DFT results

chlorine interstitial in the subsurface region of Ru(0001), Cl coverage of 1.7 atoms/nm², most favorable site 2.15 to 4.3 Å beneath the surface by RPBE on rescaled rev-vdW-DF2 geometries (remark: the same calculation in rev-vdW-DF2 missed its lab check on pure metals; metastable, as a structure with a displaced host atom lies over 1 eV lower) => energy change on inserting one Cl atom into the solid from gaseous HCl with evolution of ½ H2 gas (negative if energy is released) 7.69 eV, energy relative to adsorbed Cl 8.84 eV